Cu1 Pd5 (space group P4/mmm) by DFT-PBEsol → atomic volume 14.0 Å3/atom
Cu2 S1 Si1 Te3 Zn1 (space group Pc), in the Cu2CdSiTe3S lattice by hybrid DFT (HSE06) → calculated bandgap energy 1.15 eV
Ce2 Hf1 O6 (space group P-3m1), [0001] axis strained by -3%, remaining dimensions unchanged by DFT (LDA) → calculated bandgap energy 1.82 eV
C2 Ga2 Mn1 V3 (space group P-6m2) by DFT-PBEsol → formation energy from the elements -0.46 eV per atom
Ba1 Co1 H6 Na1 (space group F-43m) by PET-OMat-S (machine-learned potential) → atomic volume 12.4 Å3/atom
Cu4 Ir1 Nb1 (space group F-43m) by DFT (r2SCAN) → atomic volume 12.6 Å3/atom
Pt2 Pu1 (space group Fd-3m) by MACE-MPA-0 (machine-learned potential) → lowest q = 0 optical phonon frequency ν_opt (minus sign if imaginary) 49.79 cm^-1
F6 Mn1 Pb1 Zn1 (space group P312), in the BaMnZnF6 lattice by DFT-PBEsol → total magnetic moment per atom 0.56 μB/atom
Na2 Sb2 Th1 (space group P-3m1), shear strain of +0.75% between the [1-100] and [11-20] directions by HISS (remark: doubtful) → effective mass of electrons 0.58 m_0
Br5 Rb2 V1 (space group I4mm), -2.4% uniaxial deformation along [001] by mBEEF → total magnetic moment per atom 0.25 μB/atom
NiAs-type barium oxide by DFT (r2SCAN) → threshold energy for strong absorption (10 per micrometer) 4.126 eV, reflectivity at 589 nm 13.33 %, n at 589 nm 2.150, extinction coefficient k at 589 nm 0.000, n at 193 nm 2.283, extinction coefficient k at 193 nm 0.919 [experimental value: BaO (rock-salt, Fm-3m): refractive index 1.98 (at 589 nm)]
potassium tetrachloroaurate (space group C2/c), in the RbAuCl4 lattice by DFT-PBEsol → hole effective mass (harmonic mean over directions) 2.949 m_0